Computed values

Within r²SCAN, cubic YScZnAl (F-43m, #216) is found to have an occupation n_4d per Y atom of 2.6, a centre of gravity of the occupied Y 4d states with respect to the Fermi energy of -1.99 eV, an occupation n_3d per Sc atom of 1.9, a centre of gravity of the occupied Sc 3d states with respect to the Fermi energy of -1.44 eV, an occupation n_3d per Zn atom of 9.9 and a centre of gravity of the occupied Zn 3d states with respect to the Fermi energy of -7.27 eV.